palladium gallium arsenide Pd<sub>7</sub>GaAs<sub>2</sub> (space group I4/mmm), (100) face, 7.9 Å film; r2SCAN+SOC (remark: doubtful: it includes the strain energy of another functional's geometry); surface energy γ 1.1 J/m^2